DFT results

| formula | symmetry | method | remark | net magnetic moment μ [μ_B/atom] |
|---|---|---|---|---|
| UTaN3 | No. 63 | DFT-r2SCAN | - | 0.00 |
| Mg3Br4Cl2 | No. 74 | r²SCAN+rVV10 | - | 0.00 |
| Ti3FeIr4B2 | No. 127 | DFT-r2SCAN | - | 0.00 |
| K4Mn3FeTe8 | No. 5 | DFT-r2SCAN | - | 0.44 |
| KLaFeO3Br | No. 129 | r²SCAN+U+rVV10 | - | 0.00 |
| Li3PSe4 (lithium tetraselenophosphate) | No. 217 | HSEsol | - | 0.00 |
| Rh2O3 | P21/m | DFT-r2SCAN | - | 0.00 |
| TmIn2Sn | No. 123 | DFT-r2SCAN | 4f moments left out | 0.00 |
| CrCl2 (chromous chloride) | No. 9 | DFT-r2SCAN | - | 0.00 |
| ScIrF6 | No. 148 | DFT-r2SCAN | - | 0.00 |
| LiAg3Ir2O6 | C2/m | DFT-PBE | - | 0.17 |
| CaNiC2 | No. 9 | DFT-PBE | - | 0.00 |